First-principles data

[binary-encounter-Bethe (BEB) theory on Hartree-Fock orbitals with an ωB97M-V threshold] gaseous BF2Cl, name: chlorodifluoroborane (remark: not checked against measurements): total EI cross section (15 eV) = 0.254 Å², total EI cross section (20 eV) = 1.13 Å², total EI cross section (30 eV) = 3.04 Å², total EI cross section (50 eV) = 5.03 Å², total EI cross section (70 eV) = 5.74 Å², total EI cross section (100 eV) = 5.94 Å²
[r2SCAN+rVV10] clean MgO(100) slab, surface O atom (bonded to C of the adsorbate; 3.5 Å above the adsorbate-free surface's top heavy atom) beside reacted CF2 (split into CO (with O from the slab, on Mg) and 2 × F (on Mg)), coverage 0.71 × 10¹⁴ cm⁻² (remark: other products may be lower): d(O–C_ads) = 1.13 Å
[HSE] Pca2₁ ZrO2 with 6.25% Cd on cation sites, compensated by vacancies on 3.12% of O sites, zero external stress, one Zr30Cd2O62 SQS supercell, one domain, index 1 for the long axis and 3 for the polar axis, pointing along P relative to fluorite (remark: not checked against measurements): stiffness tensor element c44 = 78 GPa, stiffness tensor element c55 = 69 GPa, stiffness tensor element c66 = 101 GPa
[GGA-PBEsol] Ir (iridium) (space group Fm-3m), randomly distributed substitutional Al on Ir sites, c = 5.8/100 per lattice site: root-mean-square displacement of atoms from their ideal lattice positions = 0.02 Å, largest principal strain against the perfect crystal at equal volume (in any cell, uncertain by up to 2 points) = 0.1 %
[ωB97M-V//ωB97X-D3(BJ)] gas-phase ion-pair formation e⁻ + SnMe3(CH2SiMe3) → SnMe2(CH2SiMe3)⁺ + CH3⁻ + e⁻ (remark: not checked against measurements): thermodynamic threshold energy at 0 K = 8.89 eV
[PBEsol + Boltzmann transport with electron-phonon scattering] B2 LuPd (remark: the same calculation in r2SCAN missed its lab check; the phonons aren't converged): resistivity due to electron-phonon scattering at 295 K = 7.92 micro-ohm cm, EMFP at 295 K (ρλ product / phonon-limited resistivity) = 10.5 nm
[r2SCAN+rVV10] hydrogenated amorphous silicon carbonitride (a-SiCN:H, 39 at.% H, Si36N22C28H54 cell), reaction Si-CH3 + HBr → Si-Br + CH4 of one molecule with one Si-CH3 bond, precursor complex at one representative site, r(Si–C) = 1.86 Å, first shell of attacked Si: 2 N + 2 C, of leaving C: 3 H + 1 Si, at 110°, 111° and 112° from the C–Si bond (remark: the glass is a bond-switching model): distance of the departing carbon atom from the attacked silicon atom = 1.86 Å, distance of the molecule's bromine atom from the attacked silicon atom = 4.29 Å, Br(molecule)–H(transferred) distance = 1.44 Å, leaving C–transferred H separation = 3.15 Å
[RPBE] Ni at the Σ11 (113)[1-10] symmetric tilt grain boundary of fcc Cu, A = 0.85 nm² per solute (remark: the same calculation in r2SCAN missed its lab check): ΔE_seg for the most stable segregation site, bulk Cu substitutional reference (negative = attractive) = 0.02 eV
[PBEsol ΔSCF on r2SCAN+rVV10 geometries] dried amorphous SiO2, with strained, exposed Si and 1.4 free OH per nm², O atom (in CH3O; bonded to C, and to Si of the surface; accepting an H bond from O) of reacted Hf(OMe)4 (split into C3H9HfO3 (on O and Si) and CH3O (on Si)), coverage 0.69 per nm² (remark: not checked against measurements; one small patch, and a learned potential made the glass; the surface is metastable, as it has a lower form; other products may be lower): change in oxygen 1s binding energy from that of oxygen bonded to carbon and hafnium in hafnium(IV) methoxide vapour = 1.09 eV
[RPBE on r2SCAN+rVV10 geometries] single Cr adatom on a free-standing pristine GaS monolayer (remark: the same calculation in r2SCAN+rVV10 missed its lab check): −ΔE_ads at the most stable site, relative to the free atom = 0.65 eV, saddle-point energy for permeation relative to the free atom = 0.58 eV
[RPBE on r2SCAN geometries] p(2×2)-reconstructed clean Si(100) with buckled dimers, one impact of a neutral 35 eV Ar atom, normally incident on a substrate at 0 K, aimed 0.1 Å off the outermost silicon atom, along a line 0.10 Å from top-layer silicon and 1.82 Å from silicon 1.4 Å beneath the top, when the projectile experiences its largest force (remark: not checked against measurements; one trajectory, not a mean): potential energy V (zero for the slab at rest with the projectile far away) = 14.29 eV
[PBE0-D3(BJ)//ωB97X-D3(BJ)] gaseous OsS⁺, sextet, cation of: osmium monosulfide (remark: the doublet is spin-contaminated, so the true gap may differ much; a ground state's spin is unsure): electronic energy difference, doublet minus sextet = 0.66 eV
[RPBE//rev-vdW-DF2] N2O(ads) → NO(ads) + N(ads) on the Ru(0001) surface (remark: not checked against measurements): reaction energy at infinite separation of the adsorbed species = -2.19 eV
[PBE0-D3(BJ) on r2SCAN+rVV10 geometries] low-k organosilicate glass (SiCOH) with a 1:3 CH3:Si ratio (Si30C10O55H30 supercell), one HCl molecule, lowest-energy interstitial site of one cell, centre 2.72 Å from the nearest pristine host atom, shortest contact with the host H···O 1.79 Å (remark: not checked against measurements; the glass is a bond-switching model): binding energy of the dissolved species in the host (free gas as zero, negative if bound) = -0.44 eV
[r²SCAN] amorphous In-Ga-O with In:Ga = 3:1, O atom (bonded to 1 In and 2 Ga; 2.74 Å from the defect) at an O vacancy holding one H (charge -1; as H on metal; the missing O was bonded to 1 In and 2 Ga; nearest metals Ga at 1.8 Å, In at 2.0 Å, Ga at 2.7 Å, Ga at 3.0 Å and Ga at 3.5 Å) (remark: not checked against measurements; a learned potential made the glass; it may ionize in a larger cell; metals trap two of the electrons, and in HSE06 such forms are almost never as stable as charge +1; without the cell's charged background, about 0.2 eV higher per unit of positive charge; with the core hole its sign may differ): O 1s BE shift (initial state only) vs. mean O BE of the defect-free film = 0.13 eV, O 1s binding energy shift in the initial-state approximation, relative to the same atom without the defect = 0.00 eV
[r2SCAN+rVV10//rev-vdW-DF2] cementite-type tricobalt carbide (remark: not checked against measurements): ΔEf = 0.19 eV atom⁻¹ [expt.: formation enthalpy = 0.0434 eV/atom (298 K)]
[HSE] oxygen vacancy in amorphous In–Ga–Zn–O (In:Ga:Zn = 4:1:1), 174-atom supercell, sample 7, EF at the CBM, referenced to ½O2 (remark: a learned potential made the glass; not checked against measurements): E_f + Em (lowest formation energy, long-range migration barrier), q = +2 = 3.06 eV
[RPBE] pseudomorphic titanium on hafnium (0001) (remark: the same calculation in r2SCAN+rVV10 missed its lab check on wetting; the slab's magnetism may be an artefact): ΔE per atom for adding monolayer 1 from unstrained bulk metal (< 0 for wetting) = 0.14 eV, film growth energy per atom for monolayer 2, referenced to the relaxed bulk metal = 0.12 eV, film growth energy per atom for monolayer 3, referenced to the relaxed bulk metal = 0.15 eV, change in surface free energy from the first ML at 0 K, with the metal chemical potential set to the bulk metal = 0.25 J m⁻², average energy per atom to desorb the whole first monolayer as free atoms = 4.67 eV, energy change per atom on swapping the first monolayer with the substrate's outermost layer = -0.03 eV
[r2SCAN ΔSCF on r2SCAN+rVV10 geometries] clean NiAl(110) slab, F atom (bonded to Al and Ni of the surface; one of 2 alike) of reacted SF4 (split into S (on Al and Ni), 2 × F (on Al and Ni) and 2 × F (on Al)), coverage 1.08 × 10¹⁴ cm⁻² (remark: not checked against measurements; other products may be lower): F 1s binding energy plus the adsorbate-free surface's work function, minus the mean 1s binding energy of the inequivalent F atoms bonded to S in gaseous SF4 = -4.94 eV, initial-state part of the F 1s shift (relative to F bonded to S in gaseous SF4, the mean over its unlike such atoms, after adding the adsorbate-free surface's work function) = -1.84 eV, final-state (screening) part of the F 1s shift (relative to F bonded to S in gaseous SF4, the mean over its unlike such atoms, after adding the adsorbate-free surface's work function) = -3.10 eV
[GGA-PBEsol] polar orthorhombic (Pca21) Hf0.5Zr0.5O2 with Sc on 12.5% of the cation sites and compensating vacancies on 3.12% of the O sites, (001) film at +2% biaxial strain, one quasi-random Hf14Zr14Sc4O62 cell, single domain, axis 1 the long one and 3 along the polarization as counted from fluorite (remark: not checked against measurements): stiffness tensor element c44 = 67 GPa, stiffness tensor element c55 = 39 GPa, stiffness tensor element c66 = 74 GPa
[DD-r2SCAN] zincblende indium(III) phosphide (space group F-43m), Li on the In site, total magnetic moment 1 μB for q = -1 and 0 μB for q = -2 (remark: from an extrapolated curve; such barriers missed their lab check, and real ones can be far lower): Marcus barrier for electron capture in charge state -1 = 1.35 eV, hole capture barrier Eb (classical, CCD, initial charge state q = -2) = 0.12 eV, Marcus barrier for hole capture in charge state -2 = 0.06 eV
[r2SCAN-D4//ωB97X-D3(BJ)] the gas-phase reaction Hf(N(CH3)2)3Cp + cyclo[NHSiH2NHSiH2] → Hf(cyclo[NSiH2NHSiH2])(N(CH3)2)2Cp + HN(CH3)2, second reactant: a molecular model of a silazane ring of two Si; surface modeled: silicon nitride (remark: not checked against measurements; a structure keeps a stray imaginary mode): enthalpy of activation at 298 K (singlet pathway, from separated reactants) = 4.0 kJ mol⁻¹
[scalar-relativistic r2SCAN] isolated neutral In–Pb atom pair, lowest-energy electronic solution found: highest occupied one-electron energy level at an internuclear separation of 0.9 Å = -1.54 eV, highest occupied one-electron energy level at an internuclear separation of 1 Å = -2.85 eV, highest occupied one-electron energy level at an internuclear separation of 1.1 Å = -5.93 eV, highest occupied one-electron energy level at an internuclear separation of 1.2 Å = -6.08 eV, highest occupied one-electron energy level at an internuclear separation of 1.3 Å = -5.77 eV, highest occupied one-electron energy level at an internuclear separation of 1.4 Å = -5.43 eV
[r2SCAN+rVV10] F-covered Ge(100) at 12.5 F atoms/nm², starting from the clean p(2×2) buckled-dimer surface, surface area of 1.28 nm² per cell (remark: a rebuilt layer, which a real surface needn't reach; this method missed its lab check on level shifts): modification-induced vacuum level shift, measured against the potential deep inside the slab = 2.51 eV